{"compound": "nickel thallium selenide (Ni2TlSe2)", "space_group": "I4/mmm", "system": "(101)-oriented surface, film thickness 11.0 Å", "method": "DFT-PBEsol", "mean density of states in a window of roughly ±0.2 eV centred on EF [states/eV per atom]": 0.855}